Calculated properties

the aqueous cleavage of the Ge-O bond of GeCl3-OGeH3 (a cluster model of GeO2) by HF2⁻ (3 further explicit waters, etchant at 1 mol/L, associative path) was studied in PBE0-D3(BJ)/SMD//B3LYP-D4 (remark: this method missed its lab check), where its Gibbs energy of the reactant complex relative to the separated reactants (25 °C) equals 33.8 kJ/mol, its Gibbs energy of the first intermediate relative to the separated reactants (adduct, 25 °C) equals 7.2 kJ/mol, its Gibbs energy of the second transition state relative to the separated reactants (Ge-O forms and H transfer, 25 °C) equals 27.5 kJ/mol, its Gibbs energy of the second intermediate relative to the separated reactants (adduct, 25 °C) equals 9.6 kJ/mol, its Gibbs energy of the third transition state relative to the separated reactants (2 H transfers, 25 °C) equals 11.8 kJ/mol and its Gibbs energy of the third intermediate relative to the separated reactants (adduct, 25 °C) equals 7.6 kJ/mol. Within binary-encounter-Bethe (BEB) theory on Hartree-Fock orbitals with an ωB97M-V threshold, gaseous BCl(OH) (name: chloro(hydroxo)boron) (remark: not checked against measurements) is found to have an electron-impact ionization rate coefficient (Maxwellian electrons, kT = 2 eV) of 2e-16 m³/s, an electron-impact ionization rate coefficient (Maxwellian electrons, kT = 3 eV) of 1.4e-15 m³/s, an electron-impact ionization rate coefficient (Maxwellian electrons, kT = 5 eV) of 8.5e-15 m³/s and an electron-impact ionization rate coefficient (Maxwellian electrons, kT = 10 eV) of 4.4e-14 m³/s. Within LAK on r2SCAN geometries, a Zn atom (bonded to 4 O; 2.80 Å from the defect) at interstitial H (charge +1; as a hydroxyl; nearest metals Ga at 2.4 Å, Ga at 2.7 Å, In at 2.7 Å, Zn at 2.8 Å and Ga at 2.9 Å) in amorphous indium gallium zinc oxide with an atomic ratio of In:Ga:Zn = 2:3:1 (remark: such values missed their lab check; a learned potential made the glass) is found to have a quadrupole coupling C_Q of ⁶⁷Zn of -23.5 MHz. Within RPBE + transition-state theory with r2SCAN vibrations, Rh on Si's site paired with one Si vacancy in Rh2Si (Pnma) (remark: the same calculation in r2SCAN missed its lab check on diffusion in compounds; a lower path may exist) is found to have a log10 of the defect's own diffusion coefficient in cm²/s at 300 °C (along a) of -22.2. Within rev-vdW-DF2, Mo(C6H6)2 adsorbed on H-precovered Mo(110) with 11.4 H atoms per nm² (surface cell area 1.75 nm²) (remark: this method missed its lab check on clean surfaces) is found to have an adsorption energy (negative if bound) of -1.68 eV and a change in adsorption energy from the clean surface (positive if weaker) of 0.35 eV. Within LAK + Boltzmann transport with a constant mean free path, CoSn-type PbRh (after r2SCAN structural relaxation) (remark: the same calculation in r2SCAN missed its lab check; so anisotropic that a polycrystal's value can lie far from the mean) is found to have an apparent carrier density from the size of the mean Hall coefficient at 295 K of 0.775 ×10²² cm⁻³ and a Hall mobility at 295 K per nm of mean free path of 5.20 cm²/(V s). wurtzite GaN with Zn on 6.25% of the cation sites and compensating vacancies on 2.08% of the N sites (0 GPa, Ga45Zn3N47 quasirandom supercell, single configuration) was studied in HSE06 (remark: not checked against measurements), where its static permittivity perpendicular to c (at fixed strain) equals 9.34 and its static permittivity along c (at fixed strain) equals 10.18. the gas-phase reaction Ti(N(CH3)2)4 → Ti(CH3NCH2)(N(CH3)2)2 + HN(CH3)2 was studied in CCSD(T)//PBE0-D3(BJ) (remark: not checked against measurements), where its reaction enthalpy at 298 K equals 213.5 kJ/mol. the formation of TiCl3 and HCl from TiCl4 and a free H atom via gas-phase abstraction was studied in r2SCAN-D4//ωB97X-D3(BJ) (remark: the same calculation in ωB97M-V missed its lab check on transition metals' reaction enthalpies), where its reaction enthalpy at 298 K equals -26.3 kJ/mol. splitting of chemisorbed SiH3Br into adsorbed SiH2Br and a hydrogen adatom on Si-terminated NbSi2(10-12) was studied in r2SCAN+rVV10//rev-vdW-DF2 (remark: not checked against measurements), where its reaction energy (each species adsorbed separately) equals -0.64 eV. one additional O atom incorporated in an amorphous Ta2N matrix (single cell, lowest-energy site, Ta neighbors at 2.07, 2.13, 2.27 and 2.30 Å) was studied in r2SCAN (remark: a most stable site has a host atom moved to another place, and a lower one may have been missed; a learned potential made the glass), where its vibrational frequency of O in the fixed host (lowest of three modes) equals 320 cm⁻¹, its vibrational frequency of O in the fixed host (middle of three modes) equals 399 cm⁻¹ and its vibrational frequency of O in the fixed host (highest of three modes) equals 467 cm⁻¹. an O vacancy with added F near the interface of Al2O3 on Al0.25Ga0.75N(0001) (interface 1 between Al0.25Ga0.75N (Ga face, (0001)) and amorphous Al2O3, 0.8 Å into the Al2O3) was studied in r2SCAN (remark: one site in one model; a nearby site is lower; a lower state of another sort isn't counted; a lower structure may be missing; not checked against measurements), where its binding energy (positive if bound) relative to a free F atom (Fermi level at the VBM of Al0.25Ga0.75N) equals 4.91 eV and its binding energy (positive if bound) relative to a free F atom (Fermi level at mid-gap of Al0.25Ga0.75N) equals 6.36 eV. An O atom (neighbours Ga at 1.86 Å (which has 4 O), Zn at 1.93 Å (4 O), In at 2.08 Å (4 O); 2.6 Å from the defect) at interstitial H (charge -1; as H on metal; nearest metals Zn at 1.7 Å, In at 1.9 Å, Ga at 2.9 Å, Zn at 3.4 Å and Zn at 3.5 Å) in amorphous indium gallium zinc oxide with an atomic ratio of In:Ga:Zn = 1:1:2 was studied in HSE06 on r2SCAN geometries (remark: such values missed their lab check; a learned potential made the glass; usually not the lowest form at this charge), where its quadrupole coupling C_Q of ¹⁷O equals 4.00 MHz and its field-gradient asymmetry η equals 0.64. layered h-GaN (constrained flat) with 12.5 cat.% Zn and charge-compensating nitrogen vacancies (4.17% of N sites) (0 GPa, Ga42Zn6N46 quasirandom supercell, single configuration) was studied in HSE06 on r2SCAN+rVV10 geometries (remark: not checked against measurements), where its energy relative to the wurtzite phase equals 418.0 meV per formula unit. An O atom (bonded to 2 In and 1 Zn; 3.26 Å from the defect) at an O vacancy (charge 0; the missing O was bonded to 1 In and 3 Zn; nearest metals In at 1.5 Å, Zn at 1.8 Å, Zn at 1.9 Å, Zn at 2.6 Å and Zn at 3.0 Å) in amorphous In-Ga-Zn oxide (In:Ga:Zn = 5:1:6) was studied in r2SCAN (remark: such values missed their lab check; a learned potential made the glass), where its quadrupole coupling C_Q of ¹⁷O equals 3.34 MHz and its field-gradient asymmetry η equals 0.69. Within r2SCAN+rVV10, w-Al0.67Sc0.33N:B with B at 8.33% of cation sites ((0001) film, -2% epitaxial strain, one Al28Sc16B4N48 SQS supercell, single-domain state) (remark: not checked against measurements) is found to have a piezoelectric constant e33 of 1.58 C/m², a piezoelectric constant e31 of -0.76 C/m², a piezoelectric constant e15 of -0.41 C/m² and a piezoelectric constant e31,f of a clamped film of -1.64 C/m². Within r2SCAN, cleavage on the (100) plane of lead monosulfide (Fm-3m) (both surfaces Pb–S terminated, initial interplanar distance 2.99 Å at the cleavage plane) (remark: on a k-mesh that may miss the band edges) is found to have a computed band gap (at a rigid opening of 0.15 Å) of 0.96 eV, a computed band gap (at a rigid opening of 0.3 Å) of 0.97 eV, a computed band gap (at a rigid opening of 0.45 Å) of 0.98 eV, a computed band gap (at a rigid opening of 0.6 Å) of 1.00 eV, a computed band gap (at a rigid opening of 0.8 Å) of 1.03 eV and a computed band gap (at a rigid opening of 1.05 Å) of 1.07 eV. Within r2SCAN, hydrogen interstitial (H_i) in amorphous Ga-Zn oxide with Ga:Zn = 5:1 (realization no. 4 of the 174-atom cell, electron chemical potential at the CBM, atomic reference ½H2) (remark: a learned potential made the glass; not checked against measurements) is found to have a formation energy at the most stable site (charge +1) of -0.67 eV and a formation energy at the most stable site (charge -1, counting only the hydride at -1) of 0.39 eV. The reaction [C2H5O]* + Ru(tmm)(CO)3 → [C2H5O]Ru(tmm)(CO)2* + CO (Ru(tmm)(CO)3 = tricarbonyl(trimethylenemethane)ruthenium) at a full inhibitor layer of ethanol (bound by EtOH → C2H5O* + ½ H2; 5.7 per nm²), less one molecule per cell, on Ru (0001), bare (1.57 nm² supercell, gas pressure 10 Pa) was studied in transition-state theory on rev-vdW-DF2//r2SCAN+rVV10 (remark: not checked against measurements; from a constrained structure, not a true saddle; the top may be a constrained point on the way into the layer; with estimated vibrations), where its log10 of the net rate per site in s⁻¹, ignoring competing reactions (150 °C) equals -5.5, its log10 of the net rate per site in s⁻¹, ignoring competing reactions (250 °C) equals -4.8 and its log10 of the net rate per site in s⁻¹, ignoring competing reactions (350 °C) equals -4.2. Within rev-vdW-DF2, an overlayer of SiH on Si-terminated C49-TiSi2(021) (a < c < b setting) (surface cell area 1.36 nm²) (remark: not checked against measurements) is found to have a mean formation energy per adsorbate (11.8 per nm², against SiH4(g) and H2(g)) of -0.33 eV and a mean formation energy per adsorbate (12.5 per nm², against SiH4(g) and H2(g)) of -0.28 eV. the reaction Co(Me-amd)2(g) + 3/2 Al(CH3)2Cl(g) → CoAl(s) + 1/2 AlCl3(g) + 2 CH3CN(g) + 5/2 C2H2(g) + 2 HCN(g) + 7 H2(g) (Me-amd: N,N'-dimethylacetamidinate) was studied in ωB97M(2) with measured sublimation enthalpies and rev-vdW-DF2's formation energy of the solid (remark: the same calculation in ωB97M-V missed its lab check), where its reaction enthalpy at 298 K equals 8.90 eV. a Ge dangling bond (backed by three O) with added H near the interface of nitrided GeO2 on Ge(001) (5.1 Å into the a-GeO2 from interface 1) was studied in r2SCAN (remark: one site in one model; the defect moves or rebonds away from this site; a lower structure may be missing; not checked against measurements), where its binding energy (positive if bound) relative to a free H atom (Fermi level at the VBM of Ge) equals 3.45 eV and its binding energy (positive if bound) relative to a free H atom (Fermi level at mid-gap of Ge) equals 3.58 eV. Within optB86b-vdW, monolayer HfS2 on a polar monolayer of α-In2Se3-type Ga2S3 (1×1 on 1×1 cells, the polar layer strained to fit, the polar layer's dipole towards HfS2, which lies on its fourfold side) (remark: not checked against measurements) is found to have a valence band offset (HfS2's edge minus the polar layer's) of -0.942 eV, a valence band edge of HfS2 relative to the vacuum below the polar layer of -7.874 eV, a conduction band offset (HfS2's edge minus the polar layer's) of -1.572 eV and a conduction band edge of HfS2 relative to the vacuum below the polar layer of -6.704 eV. Within optB88-vdW//rev-vdW-DF2, Mo(NH3)F4* → MoF4* + NH3* on the Mo/N-terminated β-Mo2N(001) surface (remark: the same calculation in rev-vdW-DF2 missed its lab check; the barrier may be too low, as DFT didn't follow the whole path) is found to have an activation barrier from the adsorbed reactant of 0.98 eV. the reaction Al(acac)* → Al* + acac* on Al-terminated RuAl(100) (acac: acetylacetonate) was studied in rev-vdW-DF2 (remark: this method missed its lab check), where its activation barrier from the adsorbed reactant equals 1.29 eV. the formation of SiH3SiH2 and H2 from Si2H6 and a free H atom via gas-phase abstraction was studied in ωB97X-D3(BJ), where its Si-H distance (reacting bond in the first reactant) equals 1.49 Å, its Si-H Mayer bond order (reacting bond in the first reactant) equals 0.95 and its Hirshfeld charge on the Si at the reaction site in the first reactant equals 0.20 e. An In atom (bonded to 5 O and 1 H; to 6 O without the defect; 1.84 Å from the defect) at interstitial H (charge -1; as H on metal; nearest metals Zn at 1.7 Å, In at 1.8 Å, In at 2.7 Å, Zn at 3.3 Å and In at 3.4 Å) in amorphous indium gallium zinc oxide with an atomic ratio of In:Ga:Zn = 1:3:6 was studied in r2SCAN (remark: not checked against measurements; a learned potential made the glass; usually not the lowest form at this charge; without the cell's charged background, about 0.2 eV higher per unit of positive charge; with the core hole its sign may differ), where its initial-state In 1s binding-energy shift (relative to its element's mean in the defect-free film) equals 0.01 eV and its initial-state In 1s binding-energy shift (relative to the same atom without the defect) equals -0.44 eV. Within transition-state theory on HSE06-D3(BJ)//r2SCAN+rVV10, the reaction [C6H5N]H* + Ru(EtCp)2 → [C6H5N]Ru(EtCp)* + EtCpH (Ru(EtCp)2 = bis(ethylcyclopentadienyl)ruthenium) at a full inhibitor layer of aniline (bound by aniline + OH* → C6H6N* + H2O; 3.9 per nm²), less one molecule per cell, on amorphous Ta2O5 with 4.7 OH per nm² (1.27 nm² cell, gas at 10 Pa) (remark: not checked against measurements; crowded by its periodic images; one patch of a glass that a learned potential made; the slab has a lower form; with estimated vibrations) is found to have a log10 of the rate constant of the reaction from the adsorbed state in s⁻¹ (250 °C) of -16.4. H interstitial in amorphous Ga2O3 (sample #3, 180 atoms) was studied in DD-PBE0 + transition-state theory with r2SCAN prefactors (remark: a learned potential made the glass; the activation energy is too high, to judge by measurements), where its log10 of the defect's diffusivity in cm²/s (charge +1, at 100 °C) equals -18.7, its log10 of the defect's diffusivity in cm²/s (charge +1, at 200 °C) equals -15.0, its log10 of the defect's diffusivity in cm²/s (charge +1, at 300 °C) equals -12.6 and its log10 of the defect's diffusivity in cm²/s (charge +1, at 400 °C) equals -11.0. RhCl on Rh(111) with 2.0 preadsorbed CN per nm² (surface cell area 1.01 nm²) was studied in rev-vdW-DF2, where its net Bader charge on the adsorbate equals 0.23 e, its work function change on adsorption equals -0.02 eV and its highest harmonic wavenumber of the adsorbate equals 221 cm-1. Within r2SCAN molecular dynamics, a recoiling O atom in magnesium monoxide (Fm-3m) (one 27.1 eV recoil event along [-0.73 -0.14 -1] in a 184-atom cell at 0 K, 6-fold coordinated by Mg, launched 37° from the vector to a bonded neighbour, initial line of flight passing 0.6 Å from the O atom 2.9 Å ahead) is found to have a kinetic energy of the struck atom (at 2.49 fs) of 25.73 eV, a kinetic energy of the struck atom (at 3.74 fs) of 23.80 eV, a kinetic energy of the struck atom (at 5.66 fs) of 19.26 eV, a kinetic energy of the struck atom (at 8.45 fs) of 13.10 eV, a kinetic energy of the struck atom (at 12.72 fs) of 9.28 eV and a kinetic energy of the struck atom (at 19.03 fs) of 4.51 eV. An O atom (bonded to 3 In at 2.03 to 2.11 Å) in amorphous indium gallium zinc oxide with an atomic ratio of In:Ga:Zn = 4:2:3 (quenched structure 3, no defects) was studied in r2SCAN (remark: such values missed their lab check; a learned potential made the glass), where its quadrupole coupling C_Q of ¹⁷O equals 4.68 MHz and its field-gradient asymmetry η equals 0.21.